First-principles data

crystal, space group, case, method, remark, result
"Ta/TiN(111) (single adatom, 1 ML NH adsorbed at next-layer N sites)", -, -, RPBE, "the same calculation in r2SCAN+rVV10 missed its lab check on barriers; the adatom is metastable, as it's lower once it enters or rearranges the surface; it may sink or react before it hops; it has partly or wholly broken a bond of the surface; an idealized termination", hopping diffusion barrier in the second easiest direction 1.756 eV
amorphous Ga2O3, -, "Ga atom (neighbours O at 1.87, 1.89 and 1.90 Å; H at 1.53 Å; nearest metal Ga at 3.04 Å; 1.53 Å from the defect) at interstitial H (charge -1; as H on metal; nearest metals Ga at 1.5 Å, Ga at 3.0 Å, Ga at 3.1 Å, Ga at 3.1 Å and Ga at 3.2 Å)", DFT-r2SCAN, "not checked against measurements; a learned potential made the glass; usually not the lowest form at this charge; without the cell's charged background, about 0.2 eV higher per unit of positive charge; with the core hole its sign may differ", initial-state Ga 1s binding-energy shift (relative to its element's mean in the defect-free film) -0.35 eV; initial-state Ga 1s binding-energy shift (relative to the same atom without the defect) -0.42 eV
clean RuAl(110) slab, -, "surface Ru atom (bonded to H, 6 Al and 4 Ru, and to Si of the adsorbate; 0.2 Å above the adsorbate-free surface's top heavy atom) beside reacted SiH(NMe2)3 (split into C6H18N3Si (on Ru) and H (on Ru)), areal coverage of 1.00 per square nanometer", r2SCAN on r2SCAN+rVV10 geometries, other products may be lower, "Bader charge of Ru (ground state) -1.81 e; Bader charge of Ru (with the core hole, counting its charge) -1.71 e"
coherent rutile TiO2/ZrO2 multilayer with periodic (110) stacking, -, "repeated bilayer of 1 and 1 cation planes, free of stress, monoclinic space group Pc", HSE06 on r2SCAN+rVV10 geometries, not checked against measurements, calculated band gap 3.97 eV
SiH4 on pristine hexagonal wurtzite ZnO(10-10), -, "adsorbed as the whole molecule, 0.75 per square nanometre", HSE06-D3//r2SCAN+rVV10, "not checked against measurements; at best metastable, as a reacted form is lower in r2SCAN+rVV10", adsorption energy (negative if bound) -0.56 eV
an O vacancy in a stack of amorphous ZrO2 between TiN(001) electrodes, -, "2.3 Å from the electrode's outer plane at interface 2, at a site bonded to 1 Ti + 3 Zr, 8.6×10¹³ per cm²", LAK, one site in one model; the defect moves or rebonds away from this site; another form of the defect shifts it differently; includes a wider rearrangement of the stack; the oxide holds a little charge at the Fermi level; only its sign was checked against measurements, shift of the electron barrier (positive if the effective work function rises) -0.28 eV
NH2CH2CH2NH2 adsorbed on Al/Ni-terminated NiAl(110), -, -, optB88-vdW//rev-vdW-DF2, the same calculation in rev-vdW-DF2 missed its lab check, "adsorption energy (negative if bound) -1.57 eV; formation energy (against NH3(g), CH4(g) and H2(g)) 0.83 eV"
F on O's site in amorphous In-Ga oxide (In:Ga = 3:1), -, "at an O site originally bonded to Ga at 1.84 Å, Ga at 1.98 Å, In at 2.24 Å, In at 2.43 Å, Fermi level at the conduction band minimum, against ½F2 and ½O2", DFT-r2SCAN, a learned potential made the glass; not checked against measurements; one site in one model, formation energy (charge +1) -1.11 eV
"substrate-free HfO2 film 3 cation layers thick, cut parallel to the (010) plane of the monoclinic P21/c crystal", -, clean surface, r2SCAN+rVV10, not checked against measurements; it may have no barrier to the lower form; only metastable; the k-mesh can miss a band edge, ionisation energy (mean of both faces) 7.68 eV; electron affinity (mean of both faces) 3.76 eV; calculated band gap (counting any surface states) 3.92 eV
silicon-I, -, "N_i-H_i pair, q = 0, point group C1", PBEsol at r2SCAN's lattice, the structure may be metastable in r2SCAN, "bond length N-H (at the defect, 64-site cell, one k-point) 1.033 Å"
(0001)-oriented α-quartz (SiO2) with surface fluorine at an areal density of 9.7 atoms/nm², -, "etch step (*O)2SiF2 + HF(g) → (*O)SiF3 + *OH (HF breaking the Si-O back bond), lateral cell size: 1.44 nm²", HSE06-D3(BJ)//r2SCAN+rVV10 with a ωB97M-V cluster correction, r2SCAN+rVV10 missed its lab check on barriers, activation barrier (from the adsorbed state) 1.26 eV; transition-state energy (relative to the separated reactants) 1.01 eV; reverse barrier 1.02 eV
Si2N2O, Cmc21, "Zn on Si's site, charge -1, spin 1/2, about C1 symmetry, nucleus: Si with 1 O at 1.62 Å and 3 N at 1.71 to 1.73 Å, 1.73 Å from the atom with the most spin, the lower in isotropic coupling's size of 2 such", r2SCAN on HSE06 geometries, -, net spin on the atom (in its Voronoi cell) 0.002 electrons
amorphous InGaZnO4 (cooled at 270 K/ps), -, "Zn atom (bonded to 3 O; to 4 O without the defect; 1.75 Å from the defect) at an O vacancy (charge 0; the missing O was bonded to 1 In, 1 Ga and 2 Zn; nearest metals In at 1.6 Å, Zn at 1.8 Å, Ga at 2.3 Å, Zn at 2.8 Å and Ga at 3.4 Å)", LAK on r2SCAN geometries, such values missed their lab check; a learned potential made the glass, quadrupole coupling C_Q of ⁶⁷Zn -23.3 MHz
Si-terminated C54-TiSi2(111) with one Ti atom 1.0 Å below the surface replaced by O, -, "lattice parameters a < b < c, O moves off the lattice site on relaxation", r2SCAN+rVV10 on rescaled rev-vdW-DF2 geometries, the same calculation in rev-vdW-DF2 missed its lab check on pure metals; the clean surface is partly reconstructed, "substitution energy (O taken from gaseous H2O minus H2, Ti returned to solid Ti) 1.33 eV; segregation energy (from the like site 4.7 Å deep, negative if this site is favored) -2.27 eV"
the gas-phase reaction ZnCl(OiPr) → ZnCl(OH) + propene, -, -, ωB97M(2)//PBE0-D3(BJ), not checked against measurements, reaction enthalpy at 298 K 60.6 kJ/mol
reaction of H3O⁺(aq) with the InN model cluster InCl2(H2O)-NH2 that hydrolyzes the In–N bond, -, "with 3 extra water molecules treated explicitly, 1 mol L⁻¹ etchant, via hydrolysis", ωB97M-V/C-PCM//B3LYP-D4, "this method missed its lab check; the change with temperature is unreliable; the metal has fewer neighbors than in many solids, so may react far more easily than its film; the metal may hold too few waters; ωB97M-V's barriers on metals are below measured ones", "log10 of the Eyring rate per bond in s⁻¹ (80 °C, 1 mol/L of etchant) 2.2; log10 of the Eyring rate per bond in s⁻¹ (160 °C, 1 mol/L of etchant) 4.2"